Calculated properties

AM05 predicts that Sn2SiGeO8 (space group Pmmm) (+1% biaxial strain in the (001) plane) has an electron band mass of 0.16 mₑ.
GGA-PBE gives Ba$_{2}$BiNbO$_{6}$ (space group Pmm2, #25) an electron band mass of 1.53 mₑ.
rev-vdW-DF2 predicts that GeO$_{2}$Pt (space group P4mm, #99) (remark: doubtful) has an electron band mass of 0.39 mₑ.
GGA-PBEsol predicts that TiSiO4 (space group Cmmm) has an electron band mass of 0.82 mₑ.
GGA-PBE gives ordered ZnGa$_{0.5}$Al$_{1.5}$O$_{4}$ (space group Cm, #8) (-0.75% biaxial strain in the (001) plane) an electron band mass of 0.30 mₑ.
GGA-PBEsol gives Li4NaF5 (space group I4/mmm) (+2.25% shear strain between [001] and [100]) an electron band mass of 0.83 mₑ.
GGA-PBE predicts that Ruddlesden–Popper Li$_{2}$Nb$_{2}$O$_{7}$Sr (space group I4/mmm, #139) has an electron band mass of 0.42 mₑ.
GGA-PBEsol gives ordered Cd$_{0.5}$Zn$_{0.5}$Se (space group P$\bar{4}$m2, #115) an electron band mass of 0.07 mₑ.